1. As$_2$S$_3$ (arsenic trisulfide) (space group Pnma), temperature: 600, bands: hse06, doping: 21: Boltzmann transport at a constant relaxation time (r²SCAN's bands fitted to HSE06's, with spin-orbit coupling) p-type Seebeck coefficient S (CRTA, p = 10²¹ cm⁻³, T = 600 K) 157 μV/K, hole transport effective mass at 600 K and a carrier density of 10²¹ cm⁻³ 2.29 m₀, p-type Fermi surface complexity factor N$_v$*K* (10²¹ cm⁻³, 600 K) 1.7, p-type power factor maximised over carrier concentration at 600 K for a 10 fs scattering time 30.7 μW/(cm K²), doping-optimized p-type power factor along the most favorable axis at 600 K for a 10 fs scattering time 75.7 μW/(cm K²), thermoelectric power factor (PF) anisotropy ratio, best/worst axis, with hole doping optimised for the best axis (T = 600 K) 15.0
2. rhombohedral copper scandium oxide, temperature: 600, bands: hse06, doping: 21: Boltzmann transport at a constant relaxation time (r²SCAN's bands fitted to HSE06's, with spin-orbit coupling) p-type Seebeck coefficient S (CRTA, p = 10²¹ cm⁻³, T = 600 K) 249 μV/K, hole transport effective mass at 600 K and a carrier density of 10²¹ cm⁻³ 2.36 m₀, p-type Fermi surface complexity factor N$_v$*K* (10²¹ cm⁻³, 600 K) 5.4, p-type power factor maximised over carrier concentration at 600 K for a 10 fs scattering time 74.1 μW/(cm K²), doping-optimized p-type power factor along the most favorable axis at 600 K for a 10 fs scattering time 104.6 μW/(cm K²), thermoelectric power factor (PF) anisotropy ratio, best/worst axis, with hole doping optimised for the best axis (T = 600 K) 7.9
3. CaTe2 (space group Pa-3), temperature: 600, bands: hse06, doping: 21: Boltzmann transport at a constant relaxation time (r²SCAN's bands fitted to HSE06's, with spin-orbit coupling) p-type Seebeck coefficient S (CRTA, p = 10²¹ cm⁻³, T = 600 K) 170 μV/K, hole transport effective mass at 600 K and a carrier density of 10²¹ cm⁻³ 5.08 m₀, p-type Fermi surface complexity factor N$_v$*K* (10²¹ cm⁻³, 600 K) 0.6, p-type power factor maximised over carrier concentration at 600 K for a 10 fs scattering time 16.6 μW/(cm K²), doping-optimized p-type power factor along the most favorable axis at 600 K for a 10 fs scattering time 16.6 μW/(cm K²), thermoelectric power factor (PF) anisotropy ratio, best/worst axis, with hole doping optimised for the best axis (T = 600 K) 1.0
4. PtI$_2$ (platinum(II) iodide) (space group R$\bar{3}$), temperature: 600, bands: hse06, doping: 21: Boltzmann transport at a constant relaxation time (r²SCAN's bands fitted to HSE06's, with spin-orbit coupling) p-type Seebeck coefficient S (CRTA, p = 10²¹ cm⁻³, T = 600 K) 160 μV/K, hole transport effective mass at 600 K and a carrier density of 10²¹ cm⁻³ 9.09 m₀, p-type Fermi surface complexity factor N$_v$*K* (10²¹ cm⁻³, 600 K) 0.2, p-type power factor maximised over carrier concentration at 600 K for a 10 fs scattering time 8.2 μW/(cm K²), doping-optimized p-type power factor along the most favorable axis at 600 K for a 10 fs scattering time 8.9 μW/(cm K²), thermoelectric power factor (PF) anisotropy ratio, best/worst axis, with hole doping optimised for the best axis (T = 600 K) 1.3
5. NiPt$_3$P$_8$ (space group R$\bar{3}$), temperature: 600, bands: hse06, doping: 21: Boltzmann transport at a constant relaxation time (r²SCAN's bands fitted to HSE06's, with spin-orbit coupling) p-type Seebeck coefficient S (CRTA, p = 10²¹ cm⁻³, T = 600 K) 74 μV/K, hole transport effective mass at 600 K and a carrier density of 10²¹ cm⁻³ 0.31 m₀, p-type Fermi surface complexity factor N$_v$*K* (10²¹ cm⁻³, 600 K) 8.2, p-type power factor maximised over carrier concentration at 600 K for a 10 fs scattering time 69.1 μW/(cm K²), doping-optimized p-type power factor along the most favorable axis at 600 K for a 10 fs scattering time 70.0 μW/(cm K²), thermoelectric power factor (PF) anisotropy ratio, best/worst axis, with hole doping optimised for the best axis (T = 600 K) 1.0
6. HfO$_2$ (hafnium oxide) (space group R$\bar{3}$), temperature: 600, bands: hse06, doping: 21: Boltzmann transport at a constant relaxation time (r²SCAN's bands fitted to HSE06's, with spin-orbit coupling) p-type Seebeck coefficient S (CRTA, p = 10²¹ cm⁻³, T = 600 K) 223 μV/K, hole transport effective mass at 600 K and a carrier density of 10²¹ cm⁻³ 4.06 m₀, p-type Fermi surface complexity factor N$_v$*K* (10²¹ cm⁻³, 600 K) 1.7, p-type power factor maximised over carrier concentration at 600 K for a 10 fs scattering time 34.4 μW/(cm K²), doping-optimized p-type power factor along the most favorable axis at 600 K for a 10 fs scattering time 46.0 μW/(cm K²), thermoelectric power factor (PF) anisotropy ratio, best/worst axis, with hole doping optimised for the best axis (T = 600 K) 1.6
7. KHf$_2$SbSe$_6$ (space group P$\bar{3}$1m), temperature: 600, bands: hse06, doping: 21: Boltzmann transport at a constant relaxation time (r²SCAN's bands fitted to HSE06's, with spin-orbit coupling) p-type Seebeck coefficient S (CRTA, p = 10²¹ cm⁻³, T = 600 K) 91 μV/K, hole transport effective mass at 600 K and a carrier density of 10²¹ cm⁻³ 0.95 m₀, p-type Fermi surface complexity factor N$_v$*K* (10²¹ cm⁻³, 600 K) 2.2, p-type power factor maximised over carrier concentration at 600 K for a 10 fs scattering time 38.4 μW/(cm K²), doping-optimized p-type power factor along the most favorable axis at 600 K for a 10 fs scattering time 57.5 μW/(cm K²), thermoelectric power factor (PF) anisotropy ratio, best/worst axis, with hole doping optimised for the best axis (T = 600 K) 109.7
8. TiNb$_2$SbTe$_6$ (space group Fmm2), temperature: 600, bands: hse06, doping: 21: Boltzmann transport at a constant relaxation time (r²SCAN's bands fitted to HSE06's, with spin-orbit coupling) p-type Seebeck coefficient S (CRTA, p = 10²¹ cm⁻³, T = 600 K) 140 μV/K, hole transport effective mass at 600 K and a carrier density of 10²¹ cm⁻³ 4.73 m₀, p-type Fermi surface complexity factor N$_v$*K* (10²¹ cm⁻³, 600 K) 0.5, p-type power factor maximised over carrier concentration at 600 K for a 10 fs scattering time 13.1 μW/(cm K²), doping-optimized p-type power factor along the most favorable axis at 600 K for a 10 fs scattering time 16.4 μW/(cm K²), thermoelectric power factor (PF) anisotropy ratio, best/worst axis, with hole doping optimised for the best axis (T = 600 K) 1.6
9. delafossite CuCoO$_2$, temperature: 600, bands: hse06, doping: 21: Boltzmann transport at a constant relaxation time (r²SCAN's bands fitted to HSE06's, with spin-orbit coupling) p-type Seebeck coefficient S (CRTA, p = 10²¹ cm⁻³, T = 600 K) 295 μV/K, hole transport effective mass at 600 K and a carrier density of 10²¹ cm⁻³ 2.81 m₀, p-type Fermi surface complexity factor N$_v$*K* (10²¹ cm⁻³, 600 K) 7.3, p-type power factor maximised over carrier concentration at 600 K for a 10 fs scattering time 87.3 μW/(cm K²), doping-optimized p-type power factor along the most favorable axis at 600 K for a 10 fs scattering time 128.0 μW/(cm K²), thermoelectric power factor (PF) anisotropy ratio, best/worst axis, with hole doping optimised for the best axis (T = 600 K) 20.1
10. NiSiO$_4$ (space group P$\bar{3}$m1), temperature: 600, bands: hse06, doping: 21: Boltzmann transport at a constant relaxation time (r²SCAN's bands fitted to HSE06's, with spin-orbit coupling) p-type Seebeck coefficient S (CRTA, p = 10²¹ cm⁻³, T = 600 K) 131 μV/K, hole transport effective mass at 600 K and a carrier density of 10²¹ cm⁻³ 3.62 m₀, p-type Fermi surface complexity factor N$_v$*K* (10²¹ cm⁻³, 600 K) 0.6, p-type power factor maximised over carrier concentration at 600 K for a 10 fs scattering time 14.7 μW/(cm K²), doping-optimized p-type power factor along the most favorable axis at 600 K for a 10 fs scattering time 22.1 μW/(cm K²), thermoelectric power factor (PF) anisotropy ratio, best/worst axis, with hole doping optimised for the best axis (T = 600 K) 566.4
11. Cu$_{16}$O$_7$ (space group I$\bar{4}$3m), temperature: 600, bands: hse06, doping: 21: Boltzmann transport at a constant relaxation time (r²SCAN's bands fitted to HSE06's, with spin-orbit coupling) p-type Seebeck coefficient S (CRTA, p = 10²¹ cm⁻³, T = 600 K) 178 μV/K, hole transport effective mass at 600 K and a carrier density of 10²¹ cm⁻³ 4.89 m₀, p-type Fermi surface complexity factor N$_v$*K* (10²¹ cm⁻³, 600 K) 0.7, p-type power factor maximised over carrier concentration at 600 K for a 10 fs scattering time 18.3 μW/(cm K²), doping-optimized p-type power factor along the most favorable axis at 600 K for a 10 fs scattering time 18.3 μW/(cm K²), thermoelectric power factor (PF) anisotropy ratio, best/worst axis, with hole doping optimised for the best axis (T = 600 K) 1.0
12. Ba$_3$PbTe$_4$ (space group Cmcm), temperature: 600, bands: hse06, doping: 21: Boltzmann transport at a constant relaxation time (r²SCAN's bands fitted to HSE06's, with spin-orbit coupling) p-type Seebeck coefficient S (CRTA, p = 10²¹ cm⁻³, T = 600 K) 118 μV/K, hole transport effective mass at 600 K and a carrier density of 10²¹ cm⁻³ 1.21 m₀, p-type Fermi surface complexity factor N$_v$*K* (10²¹ cm⁻³, 600 K) 2.4, p-type power factor maximised over carrier concentration at 600 K for a 10 fs scattering time 32.6 μW/(cm K²), doping-optimized p-type power factor along the most favorable axis at 600 K for a 10 fs scattering time 92.0 μW/(cm K²), thermoelectric power factor (PF) anisotropy ratio, best/worst axis, with hole doping optimised for the best axis (T = 600 K) 23.1